ordered Fe₃Ga₀.₅In₀.₅ (space group P4/mmm, tetragonal) by DFT (PBEsol) => bulk modulus B 182 GPa